{"compound": "copper silver titanium telluride Cu3AgTiTe4", "space_group": "#23", "method": "GLLB-SC", "calculated energy gap [eV]": 1.50}
{"compound": "CrMnPd6 intermetallic", "space_group": "#123", "system": "at the lattice parameters of CrMnNi6", "method": "DFT (LDA)", "total magnetic moment per atom [Bohr magnetons per atom]": 0.71}
{"compound": "Zr3Rh2Cu", "space_group": "P4/mmm", "method": "vdW-DF-cx", "calculated energy gap [eV]": 0.00}
{"compound": "ordered W0.75Mo0.25O3", "space_group": "#107", "system": "at p = 12 GPa", "method": "MS2", "calculated energy gap [eV]": 0.54}
{"compound": "Ti2TaMoCu2 intermetallic", "space_group": "#99", "method": "HSE12s", "atomic volume [Å3/atom]": 15.1}
{"compound": "C2 Cd1 Fe1 O6", "space_group": "#148", "system": "without spin polarization", "method": "DFT-PBEsol", "atomic volume [Å3/atom]": 9.6}
{"compound": "Pb5C3Ge2", "space_group": "P3m1", "method": "DFT-r2SCAN", "atomic volume [Å3/atom]": 23.7}
{"compound": "ZrTaNb6 intermetallic", "space_group": "#38", "method": "DFT-HSE06", "atomic volume [Å3/atom]": 18.4}
{"compound": "Cl5 Sb1", "space_group": "#194", "method": "HSE06+D3", "calculated energy gap [eV]": 3.17}
{"compound": "molybdenum manganese fluoride MoMnF5", "space_group": "#15", "method": "DFT-HSE06", "max. atomic spin moment m_s [μB]": 4.644}
{"compound": "Ca3Mg6BiSb2As3", "space_group": "P31m", "method": "PET-MAD-S 1.6 (machine-learned potential)", "arithmetic mean of the Voigt and Reuss shear moduli [GPa]": 30.03, "VRH-averaged elastic modulus E [GPa]": 73.43, "C11 [GPa]": 85.75, "C12 [GPa]": 31.29, "C13 [GPa]": 22.27, "C33 [GPa]": 76.02}
{"compound": "MnCr2GeS6", "space_group": "R3", "system": "R3 order with 75% unlike pairs", "method": "PET-OMat-S (machine-learned potential)", "energy difference ΔE with respect to the R3 arrangement having 100% dissimilar-atom pairs [meV atom⁻¹]": -1.272}